DFT (r2SCAN) predicts that an In atom (bonded to 6 O; 3.06 Å from the defect) at an O vacancy holding one H (charge +1; as H on metal; the missing O was bonded to 1 In, 1 Ga and 1 Zn; nearest metals Ga at 2.0 Å, In at 2.1 Å, Zn at 2.7 Å, In at 3.1 Å and Ga at 3.4 Å) in melt-quenched amorphous InGaZnO4 (quench rate 270 K/ps) (remark: not checked against measurements; a learned potential made the glass; without the cell's charged background, about 0.2 eV higher per unit of positive charge; with the core hole its sign may differ) has an initial-state ΔBE(In 1s) vs. the In mean in the defect-free film of 0.07 eV and an initial-state In 1s core-level shift (CLS) from the same atom's binding energy in the pristine structure of 0.06 eV.
DFT (r2SCAN) predicts that an In atom (bonded to 5 O; 2.60 Å from the defect) at interstitial H (charge +1; as a hydroxyl; nearest metals In at 2.6 Å, In at 2.6 Å, In at 2.7 Å, In at 3.2 Å and In at 3.5 Å) in amorphous mixed oxide of indium, gallium and zinc in the atomic proportions 4:1:1 (remark: not checked against measurements; a learned potential made the glass; the structure isn't a minimum in HSE06; without the cell's charged background, about 0.2 eV higher per unit of positive charge; with the core hole its sign may differ) has an initial-state ΔBE(In 1s) vs. the In mean in the defect-free film of -0.23 eV and an initial-state In 1s core-level shift (CLS) from the same atom's binding energy in the pristine structure of 0.19 eV.
DFT (r2SCAN) predicts that an In atom (bonded to 6 O; 3.67 Å from the defect) at interstitial H (charge -1; as H on metal; nearest metals In at 2.0 Å, In at 2.0 Å, Zn at 2.4 Å, Zn at 2.8 Å and In at 3.6 Å) in amorphous mixed oxide of indium, gallium and zinc in the atomic proportions 5:1:3 (remark: not checked against measurements; a learned potential made the glass; usually not the lowest form at this charge; without the cell's charged background, about 0.2 eV higher per unit of positive charge; with the core hole its sign may differ) has an initial-state ΔBE(In 1s) vs. the In mean in the defect-free film of 0.21 eV and an initial-state In 1s core-level shift (CLS) from the same atom's binding energy in the pristine structure of 0.11 eV.
DFT (r2SCAN) predicts that an In atom (neighbours O at 2.12, 2.14, 2.15, 2.19 and 2.35 Å; H at 1.75 Å; nearest metal Ga at 2.97 Å; 1.75 Å from the defect) at interstitial H (charge -1; as H on metal; nearest metals In at 1.8 Å, In at 1.9 Å, Ga at 2.8 Å, In at 3.4 Å and Ga at 3.5 Å) in amorphous mixed oxide of indium, gallium and zinc in the atomic proportions 2:1:1 (remark: not checked against measurements; a learned potential made the glass; usually not the lowest form at this charge; without the cell's charged background, about 0.2 eV higher per unit of positive charge; with the core hole its sign may differ) has an initial-state ΔBE(In 1s) vs. the In mean in the defect-free film of -0.13 eV and an initial-state In 1s core-level shift (CLS) from the same atom's binding energy in the pristine structure of -0.23 eV.
DFT (r2SCAN) predicts that an In atom (bonded to 5 O; 3.37 Å from the defect) at an O vacancy (charge 0; the missing O was bonded to 3 In; nearest metals In at 1.3 Å, In at 2.2 Å, In at 3.0 Å, Zn at 3.3 Å and In at 3.3 Å) in amorphous mixed oxide of indium, gallium and zinc in the atomic proportions 5:1:6 (remark: not checked against measurements; a learned potential made the glass; includes a lasting rearrangement of the glass; with the core hole its sign may differ) has an initial-state ΔBE(In 1s) vs. the In mean in the defect-free film of 0.04 eV and an initial-state In 1s core-level shift (CLS) from the same atom's binding energy in the pristine structure of -0.06 eV.
DFT (r2SCAN) predicts that an In atom (bonded to 6 O; 3.87 Å from the defect) at an O vacancy (charge 0; the missing O was bonded to 3 In and 1 Zn; nearest metals In at 1.8 Å, Zn at 2.4 Å, In at 2.6 Å, In at 2.7 Å and In at 3.0 Å) in amorphous ternary oxide containing indium and zinc in a mole ratio of 5 to 1 (remark: not checked against measurements; a learned potential made the glass; it may ionize in a larger cell; with the core hole its sign may differ) has an initial-state ΔBE(In 1s) vs. the In mean in the defect-free film of 0.02 eV and an initial-state In 1s core-level shift (CLS) from the same atom's binding energy in the pristine structure of 0.15 eV.
DFT (r2SCAN) gives an In atom (bonded to 5 O; 2.91 Å from the defect) at interstitial H (charge -1; as a hydroxyl; nearest metals In at 2.5 Å, Ga at 2.5 Å, In at 2.6 Å, In at 2.6 Å and In at 2.9 Å) in amorphous In-Ga oxide (In:Ga = 2:1) (remark: not checked against measurements; a learned potential made the glass; it may ionize in a larger cell; metals trap two of the electrons, and in HSE06 such forms are almost never as stable as charge +1; includes a lasting rearrangement of the glass; without the cell's charged background, about 0.2 eV higher per unit of positive charge; with the core hole its sign may differ) an initial-state ΔBE(In 1s) vs. the In mean in the defect-free film of -0.05 eV and an initial-state In 1s core-level shift (CLS) from the same atom's binding energy in the pristine structure of 0.08 eV.
DFT (r2SCAN) predicts that an In atom (bonded to 5 O; 2.84 Å from the defect) at an O vacancy (charge +2; the missing O was bonded to 1 In, 1 Ga and 1 Zn; nearest metals In at 2.8 Å, Zn at 2.9 Å, Ga at 3.1 Å, In at 3.3 Å and Ga at 3.5 Å) in amorphous mixed oxide of indium, gallium and zinc in the atomic proportions 2:3:1 (remark: not checked against measurements; a learned potential made the glass; includes a lasting rearrangement of the glass; without the cell's charged background, about 0.2 eV higher per unit of positive charge; with the core hole its sign may differ) has an initial-state ΔBE(In 1s) vs. the In mean in the defect-free film of 0.52 eV and an initial-state In 1s core-level shift (CLS) from the same atom's binding energy in the pristine structure of 0.28 eV.
DFT (r2SCAN) gives an In atom (bonded to 3 O and 2 H; to 5 O without the defect; 1.86 Å from the defect) at an O vacancy holding two H (charge 0; as two H on metals; the missing O was bonded to 4 In; nearest metals In at 2.3 Å, In at 2.6 Å, In at 2.6 Å, In at 2.8 Å and Zn at 3.0 Å) in amorphous In-Zn oxide (In:Zn = 1:2) (remark: not checked against measurements; a learned potential made the glass; with the core hole its sign may differ) an initial-state ΔBE(In 1s) vs. the In mean in the defect-free film of 0.38 eV and an initial-state In 1s core-level shift (CLS) from the same atom's binding energy in the pristine structure of 0.14 eV.
DFT (r2SCAN) gives an In atom (bonded to 6 O; 3.36 Å from the defect) at interstitial H (charge -1; as H on metal; nearest metals In at 1.9 Å, In at 2.0 Å, Ga at 3.0 Å, In at 3.1 Å and In at 3.4 Å) in amorphous ternary oxide containing indium and gallium in a mole ratio of 3 to 1 (remark: not checked against measurements; a learned potential made the glass; usually not the lowest form at this charge; includes a lasting rearrangement of the glass; without the cell's charged background, about 0.2 eV higher per unit of positive charge; with the core hole its sign may differ) an initial-state ΔBE(In 1s) vs. the In mean in the defect-free film of -0.68 eV and an initial-state In 1s core-level shift (CLS) from the same atom's binding energy in the pristine structure of -0.10 eV.
DFT (r2SCAN) gives an In atom (bonded to 5 O; to 6 O without the defect; 2.55 Å from the defect) at an O vacancy (charge +2; the missing O was bonded to 4 In; nearest metals In at 2.0 Å, In at 2.4 Å, In at 2.5 Å, In at 2.7 Å and In at 3.2 Å) in amorphous-phase In2O3 (remark: not checked against measurements; a learned potential made the glass; includes a lasting rearrangement of the glass; without the cell's charged background, about 0.2 eV higher per unit of positive charge; with the core hole its sign may differ) an initial-state ΔBE(In 1s) vs. the In mean in the defect-free film of -0.02 eV and an initial-state In 1s core-level shift (CLS) from the same atom's binding energy in the pristine structure of -0.02 eV.
DFT (r2SCAN) gives an In atom (bonded to 6 O; 3.08 Å from the defect) at interstitial H (charge -1; as H on metal; nearest metals In at 2.0 Å, In at 2.1 Å, Zn at 2.4 Å, Zn at 2.6 Å and Zn at 2.7 Å) in amorphous ternary oxide containing indium and zinc in a mole ratio of 1 to 3 (remark: not checked against measurements; a learned potential made the glass; usually not the lowest form at this charge; without the cell's charged background, about 0.2 eV higher per unit of positive charge; with the core hole its sign may differ) an initial-state ΔBE(In 1s) vs. the In mean in the defect-free film of -0.14 eV and an initial-state In 1s core-level shift (CLS) from the same atom's binding energy in the pristine structure of -0.01 eV.
DFT (r2SCAN) gives an In atom (bonded to 5 O; 3.74 Å from the defect) at interstitial H (charge -1; as H on metal; nearest metals In at 1.7 Å, In at 2.4 Å, In at 3.1 Å, Zn at 3.3 Å and Zn at 3.6 Å) in amorphous In-Ga-Zn oxide (In:Ga:Zn = 4:2:3) (remark: not checked against measurements; a learned potential made the glass; usually not the lowest form at this charge; without the cell's charged background, about 0.2 eV higher per unit of positive charge; with the core hole its sign may differ) an initial-state ΔBE(In 1s) vs. the In mean in the defect-free film of -0.54 eV and an initial-state In 1s core-level shift (CLS) from the same atom's binding energy in the pristine structure of -0.07 eV.
DFT (r2SCAN) gives an In atom (bonded to 5 O; 3.48 Å from the defect) at an O vacancy holding two H (charge 0; as two H on metals; the missing O was bonded to 1 In, 1 Ga and 2 Zn; nearest metals Zn at 2.0 Å, Zn at 2.0 Å, Ga at 2.5 Å, In at 2.8 Å and Zn at 3.1 Å) in amorphous mixed oxide of indium, gallium and zinc in the atomic proportions 2:1:2 (remark: not checked against measurements; a learned potential made the glass; includes a lasting rearrangement of the glass; with the core hole its sign may differ) an initial-state ΔBE(In 1s) vs. the In mean in the defect-free film of -0.10 eV and an initial-state In 1s core-level shift (CLS) from the same atom's binding energy in the pristine structure of -0.07 eV.